First-principles data

| Compound | Space group | System | Functional | Remark | Result |
|---|---|---|---|---|---|
| reactant complex of the gas-phase protolysis Ta((CH3)3CN)(N(CH3)2)3 + (CH3)3CNH2 → Ta((CH3)3CNH)((CH3)3CN)(N(CH3)2)2 + HN(CH3)2 | - | 2S+1 = 1 | PW6B95-D3(BJ)//ωB97X-D3(BJ) | not checked against measurements | enthalpy relative to the separated reactants at 298 K -36.7 kJ mol⁻¹ |
| diamond cubic Si | Fd3̄m | substitutional bismuth impurity next to a substitutional gold impurity (BiSi–AuSi), charge +1, spin 3/2, about C3v symmetry, nucleus: Si with 4 Si at 2.34 to 2.36 Å, 6.4 Å from the atom with the most spin, mean of 3 alike | PBEsol on HSE06 geometries | the ground state is unsure; not a gapped ground state in this method | net unpaired spin inside the atomic Voronoi polyhedron 0.027 electrons |
| a-GaZnO (Ga:Zn = 2:1) | - | H atom (of a hydroxyl; nearest O at 0.973 and 1.97 Å; its O has Ga at 1.93 Å (which has 5 O), Ga at 2.09 Å (4 O)) at interstitial H (charge -1; as a hydroxyl; nearest metals Ga at 2.4 Å, Ga at 2.5 Å, Ga at 2.6 Å, Ga at 2.8 Å and Zn at 3.0 Å) | LAK on r2SCAN geometries | such values missed their lab check, which had only other elements; a learned potential made the glass; metals trap two of the electrons; includes a lasting rearrangement of the glass | ²H C_Q 0.267 MHz; EFG asymmetry parameter η 0.02 |
| AlRh | Pm3̄m | potassium diffusing by the vacancy mechanism, at an Al lattice site with a paired Al vacancy, rich limits bounded by the pure elements or by spontaneously forming vacancies, no competing compounds included | RPBE on r2SCAN geometries | the same calculation in r2SCAN missed its lab check; an upper bound; diffusion in real samples may be far faster | Rh-rich activation energy for diffusion via equilibrium vacancies 1.79 eV; Al-rich activation energy for diffusion via equilibrium vacancies 3.38 eV |
| cubic La₂O₃ | - | boron-for-oxygen substitution (BO) | DD-RSH-CAM | an unsure finite-size correction | 0–0 transition energy for hole capture starting from charge state +4 3.38 eV; reorganisation energy λ for hole capture by a centre of charge +4 0.76 eV; average phonon energy for hole capture in charge state +4 51 meV; lower limit on the Huang–Rhys factor for hole capture by a center of charge +4 14.9; classical NMP hole-capture barrier (initial charge state +4) 2.26 eV; peak photon energy emitted if hole capture by the +4 charge state is radiative 2.62 eV |
| ZB InP | - | iron-for-indium substitution (FeIn), charge -1, spin 2, about D2d symmetry, nucleus: In with 4 P at 2.54 to 2.57 Å, 4.13 Å from the atom with the most spin, mean of 8 alike | DD-PBE0 on HSE06 geometries | - | net unpaired spin inside the atomic Voronoi polyhedron 0.009 electrons |
| Al₃Ni | Pnma | cleavage on the (001) plane, cementite-type structure, axes c < a < b, cut between atomic planes 1.10 Å apart, with Al outermost on both sides | r2SCAN meta-GGA | - | cleavage stress σ at an opening of 0.15 Å (unrelaxed) 11.9 GPa; cleavage stress σ at an opening of 0.3 Å (unrelaxed) 18.2 GPa; cleavage stress σ at an opening of 0.45 Å (unrelaxed) 21.0 GPa; cleavage stress σ at an opening of 0.54 Å (unrelaxed) 21.4 GPa; cleavage stress σ at an opening of 0.6 Å (unrelaxed) 21.3 GPa; cleavage stress σ at an opening of 0.8 Å (unrelaxed) 19.5 GPa |
| amorphous In-Ga-Zn-O (In:Ga:Zn = 3:1:1) | - | In atom (neighbours O at 2.07, 2.07, 2.11, 2.16 and 2.23 Å; nearest metal In at 3.21 Å; 4.39 Å from the defect) at an O vacancy with one H 2.4 Å away (charge 0; as H on metal; the missing O was bonded to 3 In and 1 Ga; the metals nearest to the vacant site are Ga at 1.6 Å, In at 2.3 Å, In at 2.5 Å, In at 3.6 Å and Ga at 3.8 Å) | r2SCAN meta-GGA | not checked against measurements; a learned potential made the glass; it may ionize in a larger cell; this method's Ga and In couplings were 30 to 70% too small in two measured radicals; the isotropic part lacks core polarization; this form is never the stable one in HSE06 | isotropic part of the ¹¹⁵In hyperfine tensor 156 MHz; principal ¹¹⁵In hyperfine coupling constant of least magnitude 153 MHz; principal ¹¹⁵In hyperfine coupling constant of intermediate magnitude 154 MHz; principal hyperfine parameter Aii of ¹¹⁵In (largest in magnitude) 159 MHz |